Simulation summary

crystal	space group	case	functional	defect formation energy [eV]
MoZnInF6	P312, no. 149	neutral Mo self-interstitial, 27-atom cell, μi = μi(pure element)	r²SCAN	4.44